Computed values

crystal, case, functional, remark, stable charge state q for EF anywhere in the GaN band gap [e]
C on N's site with added H near the interface of Si3N4 on the polar faces of GaN, "6.0 Å into the GaN from interface 2, the N face, (000-1), of GaN against Si3N4", DFT (r2SCAN), one site in one model; shallow levels aren't counted, 0.00